DFT (r2SCAN) predicts that monoclinic Ba2O9SrTi3 [Pm, no. 6] has a shortest Ba–neighbor distance in the first coordination shell of 2.779 angstrom.
DFT-PBEsol predicts that hexagonal Ba4O9Ta2 [P63/m, no. 176] (+2.4% biaxial strain parallel to (0001), zero out-of-plane strain) (remark: doubtful) has a shortest Ba–neighbor distance in the first coordination shell of 2.652 angstrom.
DFT-PBE predicts that monoclinic As4Ba3Cd2 [C2/m, no. 12] has a shortest Ba–neighbor distance in the first coordination shell of 3.308 angstrom and a longest Ba–neighbour distance in the first coordination sphere of 4.063 angstrom.
DFT-PBEsol gives monoclinic As2BaNi2 [C2/m, no. 12] (+2.4% (001) biaxial strain) (remark: doubtful) a shortest Ba–neighbor distance in the first coordination shell of 3.423 angstrom.